Within r2SCAN + spin-orbit coupling, Fe3Ni12Rh (P4/mmm) is found to have a local orbital moment on Rh for spin quantisation along the c axis of 0.081 μ_B and a Rh orbital moment for magnetization along the a axis of 0.095 μ_B. tetragonal RhCoMn$_{6}$ (P4/mmm) was studied in r2SCAN + spin-orbit coupling, where its Rh orbital moment for magnetization along the a axis equals 0.019 μ_B. Within r2SCAN + spin-orbit coupling, orthorhombic RhNiFeTi (Pmmm) is found to have a Fe orbital moment for magnetization along the a axis of 0.061 μ_B, a Ni orbital moment for magnetization along the a axis of 0.022 μ_B, a Rh orbital moment for magnetization along the a axis of 0.020 μ_B and a Fe orbital magnetic moment (spin quantization axis along b) of 0.056 μ_B. orthorhombic PtRhNiTi (Pmmm) was studied in r2SCAN + spin-orbit coupling, where its local orbital moment on Ni for spin quantisation along the c axis equals 0.006 μ_B, its local orbital moment on Rh for spin quantisation along the c axis equals 0.019 μ_B, its local orbital moment on Pt for spin quantisation along the c axis equals 0.038 μ_B and its Ti orbital magnetic moment (spin quantization axis along b) equals -0.008 μ_B. V3RhIr2 (P4/mmm) was studied in r2SCAN + spin-orbit coupling, where its local orbital moment on Ir for spin quantisation along the c axis equals -0.002 μ_B. Within r2SCAN + spin-orbit coupling, tetragonal In$_{2}$Ni$_{9}$Mn (P4/mmm) is found to have a local orbital moment on Mn for spin quantisation along the c axis of 0.015 μ_B and a Mn orbital moment for magnetization along the a axis of 0.014 μ_B. Within r2SCAN + spin-orbit coupling, monoclinic ZnCo$_{2}$B (C2/m) is found to have a B orbital magnetic moment (spin quantization axis along b) of -0.001 μ_B and a m$_{L}$(B) with the spin axis along [0.53 0 1] of -0.002 μ_B. monoclinic Ru$_{2}$FeRbO$_{8}$ (C2/m) was studied in r2SCAN + spin-orbit coupling, where its m$_{L}$(Fe) with the spin axis along [1 0 −0.61] equals 0.041 μ_B and its m$_{L}$(Ru) with the spin axis along [1 0 −0.61] equals -0.046 μ_B. rhombohedral VNbC$_{2}$ (R$\bar{3}$m) was studied in r2SCAN + spin-orbit coupling, where its m$_{L}$(V) with the spin axis along [−0.36 −0.72 1] equals -0.005 μ_B. Within r2SCAN + spin-orbit coupling, orthorhombic InTi$_{2}$ (Cmcm) is found to have a m$_{L}$(In) with the spin axis along [1 0.19 0] of -0.002 μ_B and an In orbital moment for magnetization along [4 $\bar{1}$ 0] of 0.000 μ_B. Within r2SCAN + spin-orbit coupling, orthorhombic PtPd$_{4}$Fe$_{3}$ (Pmma) is found to have a Pt orbital magnetic moment (spin quantization axis along b) of 0.104 μ_B and a Pt orbital moment for magnetization along the a axis of 0.078 μ_B. Within r2SCAN + spin-orbit coupling, Ni2Pd8Ag (C2/m) is found to have a m$_{L}$(Ni) with the spin axis along [0.17 0 1] of 0.077 μ_B.